Calculations on ordinary In–O bond in the vicinity of the interface of amorphous SiO2 on amorphous InGaZnO4 (1.8 Å into the amorphous InGaZnO4 from interface 1, total charge 0, reaction: among the atoms of In-O + HF, a step that breaks In-O, In-O, Zn-O, Zn-F, Zn-O and O-H and forms In-O, In-F, Zn-O, Zn-O and O-H) with r2SCAN+rVV10 (remark: one path at one site in one model; a more direct path may be much lower; may include a change elsewhere in the stack; not checked against measurements) yield a forward barrier of 1.06 eV and a reverse barrier of 1.10 eV.